Computed values

## NdPdCl (P-3m1)
r²SCAN+rVV10 results
ρ: 6.08 g/cc
formation energy with respect to competing phases: 119 meV atom⁻¹